Simulation summary

r2SCAN shifted to the HSE06 gap run on Ba3Cl2O5Re (Cmcm) finished: refractive index extrapolated to infinite wavelength = 1.85, high-frequency dielectric constant ε_∞ = 3.44, RI at 589 nm = 1.89, long-wavelength Δn = 0.030, birefringence at 589 nm = 0.040, energy at which direct absorption first reaches 1 per micrometre = 2.68 eV
r2SCAN+rVV10 run on Ba3LaS6Sc (R-3c) finished: mean Bader effective charge Q_B of Ba = 1.49 e, mean Bader effective charge Q_B of La = 1.86 e, mean Bader effective charge Q_B of Sc = 1.86 e, mean Bader effective charge Q_B of S = -1.36 e
DFT-r2SCAN run on LiYS2 (R-3m) finished: mean Bader effective charge Q_B of Li = 0.91 e, mean Bader effective charge Q_B of Y = 2.02 e, mean Bader effective charge Q_B of S = -1.47 e
r2SCAN shifted to the HSE06 gap run on cubic double perovskite strontium aluminum tantalate finished: refractive index extrapolated to infinite wavelength = 1.98, high-frequency dielectric constant ε_∞ = 3.90, RI at 589 nm = 2.01, constringence = 40, energy at which direct absorption first reaches 1 per micrometre = 5.52 eV, calculated absorption onset relative to the band gap = 0.29 eV
DFT-r2SCAN run on Ga4Sc2Zr (Immm) finished: ⟨μ_spin(Sc)⟩ including induced moments = 0.36 μ_B
DFT-r2SCAN run on Ca3Ge4Pt2 (C2/m) finished: ρλ along the worst axis = 36.0 ×10⁻¹⁶ Ω m²
DFT-r2SCAN run on Al3Sc4Ti (P4/mmm) finished: bare conduction-electron plasma energy E_p = 2.78 eV, energy of the lowest-lying plasmon = 14.22 eV, −ε′/ε″ (633 nm) = 0.05, total solar absorptance of an opaque surface = 46 %, T_lum (film thickness 10 nm) = 23 %, hyperbolic bandwidth = 0.00 eV
r2SCAN+U+rVV10 shifted to the HSE06 gap run on KLiMoCl6 (Cc) finished: index of refraction at 589 nm along a principal axis tilted 32° from a = 1.89, refractive index at 589 nm for light polarized along b = 1.91, refractive index n for 589 nm light polarised at 32° to the c axis = 1.97
DFT-r2SCAN run on CrMo2Si (P42/mmc) finished: optical absorption per unit volume of a small spherical particle in water between 400 and 700 nm = 9.7 μm²/μm³, optical absorption per unit volume of a small spherical particle in water between 700 and 1350 nm = 3.9 μm²/μm³
DFT-r2SCAN run on Pd5Sb2Se2 (C2/m) finished: volume = 20 Å3/atom
r2SCAN+rVV10 shifted to the HSE06 gap run on As2Ba2Ca2O (I4/mmm) finished: calculated absorption onset relative to the band gap = 0.02 eV, energy at which direct absorption first reaches 10 per micrometre = 2.73 eV, optical absorption coefficient for vertical transitions at a wavelength of 589 nm = 5.3 per μm, theoretical maximum power conversion efficiency of a 0.5 μm thick solar cell from direct absorption = 31.3 %
DFT-r2SCAN run on CsCl-type TaW finished: number of 5d electrons per tantalum atom in filled states = 4.0, centroid of the occupied Ta 5d PDOS (E_F = 0) = -2.11 eV, number of 5d electrons per tungsten atom in filled states = 5.0, centroid of the occupied W 5d PDOS (E_F = 0) = -2.00 eV
DFT-r2SCAN run on DyNaO4Si (Pnma) (remark: 4f levels left out) finished: calculated direct band gap = 5.09 eV
DFT-r2SCAN run on ordered Ba0.3Sr0.4Ca0.3 (Pm) finished: Ba 5d partial density of states at the Fermi level per eV per Ba atom = 0.70, Sr 4d partial density of states at the Fermi level per eV per Sr atom = 0.63, Ca 3d partial density of states at the Fermi level per eV per Ca atom = 0.42
DFT-r2SCAN run on Bi2CdO6 (P321) finished: stiffness matrix element C11 = 193 GPa, stiffness matrix element C12 = 98.0 GPa, stiffness matrix element C13 = 94.3 GPa, stiffness matrix element C33 = 144 GPa, stiffness matrix element C44 = 42.6 GPa, stiffness matrix element C14 = -1.1 GPa
DFT-r2SCAN run on Bi2SiTi6 (P-62m) finished: electronic density of states N(E_F) with SO coupling = 0.62 per eV per atom
DFT-r2SCAN run on La5YN5 (C2/m) finished: colour parameter L* = 54, CIELAB red-green coordinate a* = -3, CIELAB b* (+ yellow, − blue) = -7, C* = 8
DFT-r2SCAN run on beta-ditantalum hydride finished: imaginary part of the interband dielectric function at 0.5 eV = 31, imaginary part of the interband dielectric function at 0.75 eV = 19, imaginary part of the interband dielectric function at 1 eV = 16, imaginary part of the interband dielectric function at 1.25 eV = 18, imaginary part of the interband dielectric function at 1.5 eV = 17, imaginary part of the interband dielectric function at 2 eV = 19
DFT-r2SCAN run on τ-MnAl (P4/mmm) finished: imaginary part of the interband dielectric function at 0.5 eV = 43, imaginary part of the interband dielectric function at 0.75 eV = 42, imaginary part of the interband dielectric function at 1 eV = 33, imaginary part of the interband dielectric function at 1.25 eV = 30, imaginary part of the interband dielectric function at 1.5 eV = 23, imaginary part of the interband dielectric function at 2 eV = 18
r2SCAN+U run on Sr2NbMoO6 (Fm-3m) finished: total magnetic moment per atom = 0.0 μB/atom
DFT-r2SCAN run on AgS2Ti (P63/mmc) finished: spectral position of the reflectivity minimum = 430 nm, R_min at the reflectivity dip = 21 %
DFT-r2SCAN run on Fe2Ni7 (P-62m) finished: saturation magnetization = 1.26 T, spin polarization at E_F = -63 %
DFT-r2SCAN run on LaMgNbO6Sr (I-4) finished: Nb-site V_zz = -0.55 ×10²¹ V/m², η_Q(Nb) = 0.00, magnitude of C_Q(Nb) = 4.28 MHz, highest Nb NQR frequency = 0.714 MHz
DFT-r2SCAN run on germanium triphosphide (R-3m) finished: mean Bader effective charge Q_B of Ge = 0.59 e, mean Bader effective charge Q_B of P = -0.20 e
DFT-r2SCAN run on LaPd2PtSi (P4mm) finished: stiffness matrix element C11 = 178 GPa, stiffness matrix element C12 = 84.9 GPa, stiffness matrix element C13 = 123 GPa, stiffness matrix element C33 = 190 GPa, stiffness matrix element C44 = 53.8 GPa, stiffness matrix element C66 = 37.2 GPa
DFT-r2SCAN run on GdO6SbTi (P312) finished: Gd-site V_zz = -4.30 ×10²¹ V/m², η_Q(Gd) = 0.00, magnitude of C_Q(Gd) = 132 MHz, highest Gd NQR frequency = 66.0 MHz, Ti-site V_zz = 1.61 ×10²¹ V/m², η_Q(Ti) = 0.00
DFT-r2SCAN run on Ga3AlO6 (P-1) finished: stiffness matrix element C44 = 84.3 GPa, stiffness matrix element C55 = 62.4 GPa, stiffness matrix element C66 = 108 GPa, stiffness matrix element C14 = -15.0 GPa, stiffness matrix element C15 = 0.1 GPa, stiffness matrix element C16 = 0.1 GPa
r2SCAN+U run on Br6K2NaNp (P21/c) finished: magnetic moment at the Np site = 3.78 μ_B
r2SCAN+rVV10 run on PuRbS3Sn (P21/m) finished: Bader volume averaged over Rb sites = 29.3 Å^3, Bader volume averaged over Pu sites = 20.7 Å^3, Bader volume averaged over Sn sites = 25.2 Å^3, Bader volume averaged over S sites = 34.1 Å^3
DFT-HSE06 run on GaLa5Te4 (I4/m) finished: calculated E_g^SOC = 0.00 eV
DFT-r2SCAN run on Y3Rh2Ag (P4/mmm) finished: plasma frequency ω_p = 4.89 eV, root mean square (RMS) electron velocity on the Fermi surface = 5.71 ×10⁵ m/s, product of resistivity and mean free path = 12.8 ×10⁻¹⁶ Ω m², minimum plasma frequency = 4.69 eV, maximum plasma frequency = 4.99 eV, best-axis ρλ = 11.9 ×10⁻¹⁶ Ω m²
r2SCAN+rVV10 run on C14H15NO (P-1) finished: minimum carbon–hydrogen bond distance d_min = 1.08 Å, first-neighbor distance r(C–C) = 1.35 Å, minimum carbon–oxygen bond distance d_min = 1.38 Å, minimum carbon–nitrogen bond distance d_min = 1.45 Å